Simulation summary

compound, symmetry, case, theory, remark, result
4H-SiC, -, "substitutional zinc on the carbon site (Zn_C), 4H polytype, hexagonal (h) C site, charge -1, 1 unpaired electron, no free-carrier scattering, 1e20 defects/cm³", r2SCAN + T-matrix and Boltzmann transport, "this method missed its lab check on dopants that give free carriers; leaves out scattering by the defect's spin or reorientation; rough, as its electronic state depends on the k-points", average inverse relaxation time for phonon-defect scattering at 2 THz (mass term only) 0.29 ns⁻¹; average inverse relaxation time for phonon-defect scattering at 3 THz (mass term only) 1.8 ns⁻¹; average inverse relaxation time for phonon-defect scattering at 4 THz (mass term only) 7.8 ns⁻¹; average inverse relaxation time for phonon-defect scattering at 6 THz (mass term only) 120 ns⁻¹; average inverse relaxation time for phonon-defect scattering at 8 THz (mass term only) 120 ns⁻¹; average inverse relaxation time for phonon-defect scattering at 12 THz (mass term only) 57 ns⁻¹
B3 AlP, -, "substitutional fluorine on the phosphorus site (F_P), charge +2, F relaxed off the site, no free-carrier scattering, 1e20 defects/cm³", r2SCAN + T-matrix and Boltzmann transport, this method missed its lab check on dopants that give free carriers, average inverse relaxation time for phonon-defect scattering at 1 THz (mass term only) 0.0064 ns⁻¹; average inverse relaxation time for phonon-defect scattering at 1.5 THz (mass term only) 0.034 ns⁻¹; average inverse relaxation time for phonon-defect scattering at 2 THz (mass term only) 0.12 ns⁻¹; average inverse relaxation time for phonon-defect scattering at 3 THz (mass term only) 0.81 ns⁻¹; average inverse relaxation time for phonon-defect scattering at 4 THz (mass term only) 4.0 ns⁻¹; average inverse relaxation time for phonon-defect scattering at 6 THz (mass term only) 9.1 ns⁻¹
cubic BP, -, "substitutional hafnium on the boron site (Hf_B), charge +1, Hf relaxed off the site, no free-carrier scattering, 1e20 defects/cm³", PBEsol (partly with r2SCAN force constants) + T-matrix and Boltzmann transport, "the same calculation in r2SCAN missed its lab check on dopants that give free carriers; from a small supercell, whose images affect the defect strongly", average inverse relaxation time for phonon-defect scattering at 1.5 THz (mass term only) 1.6 ns⁻¹; average inverse relaxation time for phonon-defect scattering at 2 THz (mass term only) 7.2 ns⁻¹; average inverse relaxation time for phonon-defect scattering at 3 THz (mass term only) 180 ns⁻¹; average inverse relaxation time for phonon-defect scattering at 4 THz (mass term only) 520 ns⁻¹; average inverse relaxation time for phonon-defect scattering at 6 THz (mass term only) 68 ns⁻¹; average inverse relaxation time for phonon-defect scattering at 8 THz (mass term only) 66 ns⁻¹
ZnInGaO4, "R3m, rhombohedral", "substitutional arsenic on the gallium site (As_Ga), ordered model, charge +2, no free-carrier scattering, 1e20 defects/cm³", PBEsol (partly with r2SCAN force constants) + T-matrix and Boltzmann transport, "the same calculation in r2SCAN missed its lab check on dopants that give free carriers; the real, disordered material conducts heat much less well", average inverse relaxation time for phonon-defect scattering at 0.5 THz (mass term only) 3.4e-05 ns⁻¹; average inverse relaxation time for phonon-defect scattering at 1 THz (mass term only) 0.00054 ns⁻¹; average inverse relaxation time for phonon-defect scattering at 1.5 THz (mass term only) 0.0029 ns⁻¹; average inverse relaxation time for phonon-defect scattering at 2 THz (mass term only) 0.0091 ns⁻¹; average inverse relaxation time for phonon-defect scattering at 3 THz (mass term only) 0.023 ns⁻¹; average inverse relaxation time for phonon-defect scattering at 4 THz (mass term only) 0.20 ns⁻¹
α-Al2O3, -, "substitutional calcium on the aluminum site (Ca_Al), charge -1, no free-carrier scattering, 1e20 defects/cm³", r2SCAN + T-matrix and Boltzmann transport, this method missed its lab check on dopants that give free carriers, average inverse relaxation time for phonon-defect scattering at 2 THz (mass term only) 0.017 ns⁻¹; average inverse relaxation time for phonon-defect scattering at 3 THz (mass term only) 0.10 ns⁻¹; average inverse relaxation time for phonon-defect scattering at 4 THz (mass term only) 0.39 ns⁻¹; average inverse relaxation time for phonon-defect scattering at 6 THz (mass term only) 4.2 ns⁻¹; average inverse relaxation time for phonon-defect scattering at 8 THz (mass term only) 22 ns⁻¹; average inverse relaxation time for phonon-defect scattering at 12 THz (mass term only) 17 ns⁻¹
wurtzite GaN, -, "substitutional beryllium on the gallium site (Be_Ga), charge -1, no free-carrier scattering, 1e20 defects/cm³", r2SCAN + T-matrix and Boltzmann transport, this method missed its lab check on dopants that give free carriers, average inverse relaxation time for phonon-defect scattering at 1 THz (mass term only) 0.033 ns⁻¹; average inverse relaxation time for phonon-defect scattering at 1.5 THz (mass term only) 0.16 ns⁻¹; average inverse relaxation time for phonon-defect scattering at 2 THz (mass term only) 0.48 ns⁻¹; average inverse relaxation time for phonon-defect scattering at 3 THz (mass term only) 2.2 ns⁻¹; average inverse relaxation time for phonon-defect scattering at 4 THz (mass term only) 6.8 ns⁻¹; average inverse relaxation time for phonon-defect scattering at 6 THz (mass term only) 44 ns⁻¹
monoclinic HfO2, "P2_1/c, monoclinic", "substitutional fluorine on the oxygen site (F_O), threefold O site, charge -1, no free-carrier scattering, 1e20 defects/cm³", HSE06 (partly with r2SCAN force constants) + T-matrix and Boltzmann transport, the same calculation in r2SCAN missed its lab check on dopants that give free carriers; the change in the bonds probably reaches beyond the atoms calculated; the host's anharmonic force constants fit less well than usual, average inverse relaxation time for phonon-defect scattering at 1.5 THz (mass term only) 0.00033 ns⁻¹; average inverse relaxation time for phonon-defect scattering at 2 THz (mass term only) 0.0010 ns⁻¹; average inverse relaxation time for phonon-defect scattering at 3 THz (mass term only) 0.0055 ns⁻¹; average inverse relaxation time for phonon-defect scattering at 4 THz (mass term only) 0.042 ns⁻¹; average inverse relaxation time for phonon-defect scattering at 6 THz (mass term only) 0.76 ns⁻¹; average inverse relaxation time for phonon-defect scattering at 8 THz (mass term only) 9.4 ns⁻¹
diamond-cubic Ge, "Fd-3m, cubic", "substitutional aluminum dopant (Al_Ge), charge -1, no free-carrier scattering, 1e20 defects/cm³", r2SCAN + T-matrix and Boltzmann transport, this method missed its lab check on dopants that give free carriers, average inverse relaxation time for phonon-defect scattering at 0.5 THz (mass term only) 0.0042 ns⁻¹; average inverse relaxation time for phonon-defect scattering at 1 THz (mass term only) 0.070 ns⁻¹; average inverse relaxation time for phonon-defect scattering at 1.5 THz (mass term only) 0.42 ns⁻¹; average inverse relaxation time for phonon-defect scattering at 2 THz (mass term only) 2.6 ns⁻¹; average inverse relaxation time for phonon-defect scattering at 3 THz (mass term only) 16 ns⁻¹; average inverse relaxation time for phonon-defect scattering at 4 THz (mass term only) 18 ns⁻¹
zinc-blende InP, "F-43m, cubic", "substitutional sodium on the indium site (Na_In), charge -2, no free-carrier scattering, 1e20 defects/cm³", HSE06 (partly with r2SCAN force constants) + T-matrix and Boltzmann transport, the same calculation in r2SCAN missed its lab check on dopants that give free carriers, average inverse relaxation time for phonon-defect scattering at 0.5 THz (mass term only) 0.028 ns⁻¹; average inverse relaxation time for phonon-defect scattering at 1 THz (mass term only) 0.49 ns⁻¹; average inverse relaxation time for phonon-defect scattering at 1.5 THz (mass term only) 3.0 ns⁻¹; average inverse relaxation time for phonon-defect scattering at 2 THz (mass term only) 13 ns⁻¹; average inverse relaxation time for phonon-defect scattering at 3 THz (mass term only) 73 ns⁻¹
zinc-blende InAs, F-43m, "P on As's site, neutral, 1e20 defects/cm³", PBEsol (partly with r2SCAN force constants) + T-matrix and Boltzmann transport, the same calculation in r2SCAN missed its lab check; the host's gap nearly or wholly closes in this functional, average inverse relaxation time for phonon-defect scattering at 0.5 THz (mass term only) 0.011 ns⁻¹; average inverse relaxation time for phonon-defect scattering at 1 THz (mass term only) 0.27 ns⁻¹; average inverse relaxation time for phonon-defect scattering at 1.5 THz (mass term only) 4.2 ns⁻¹; average inverse relaxation time for phonon-defect scattering at 2 THz (mass term only) 4.3 ns⁻¹
beta-Ga2O3, C2/m, "C on O's site, threefold (two tetrahedral Ga neighbors) O site, neutral, C relaxed off the site, 1e20 defects/cm³", r2SCAN + T-matrix and Boltzmann transport, this method missed its lab check; the longest shear waves are probably too slow, average inverse relaxation time for phonon-defect scattering at 1 THz (mass term only) 0.00024 ns⁻¹
zinc-blende GaAs, "F-43m, cubic", "substitutional silicon on the arsenic site (Si_As), charge -1, no free-carrier scattering, 1e20 defects/cm³", HSE06 (partly with r2SCAN force constants) + T-matrix and Boltzmann transport, the same calculation in r2SCAN missed its lab check on dopants that give free carriers, average inverse relaxation time for phonon-defect scattering at 0.5 THz (mass term only) 0.0046 ns⁻¹; average inverse relaxation time for phonon-defect scattering at 1 THz (mass term only) 0.079 ns⁻¹; average inverse relaxation time for phonon-defect scattering at 1.5 THz (mass term only) 0.47 ns⁻¹; average inverse relaxation time for phonon-defect scattering at 2 THz (mass term only) 2.6 ns⁻¹; average inverse relaxation time for phonon-defect scattering at 3 THz (mass term only) 12 ns⁻¹; average inverse relaxation time for phonon-defect scattering at 4 THz (mass term only) 3.8 ns⁻¹